Within DFT (r2SCAN), Al2O3 [R-3c] (corundum-type structure, in tension along [10-1-1], other stresses relaxed) is found to have a tensile Cauchy stress σ at a strain of 1% of 3.70 GPa, a tensile Cauchy stress σ at a strain of 2.5% of 8.70 GPa, a tensile Cauchy stress σ at a strain of 5% of 15.3 GPa, a tensile Cauchy stress σ at a strain of 7.5% of 19.5 GPa, a tensile Cauchy stress σ at a strain of 8.8% of 20.4 GPa and a tensile Cauchy stress σ at a strain of 10% of 20.6 GPa.

Within DFT (r2SCAN), the tantalum nitride TaN [P-6m2] (WC-type, uniaxial tension along [10-10], other stress components relaxed) is found to have a tensile Cauchy stress σ at a strain of 1% of 5.80 GPa, a tensile Cauchy stress σ at a strain of 2.5% of 14.4 GPa, a tensile Cauchy stress σ at a strain of 5% of 27.7 GPa, a tensile Cauchy stress σ at a strain of 7.5% of 39.2 GPa, a tensile Cauchy stress σ at a strain of 10% of 49.0 GPa and a tensile Cauchy stress σ at a strain of 12.5% of 56.8 GPa.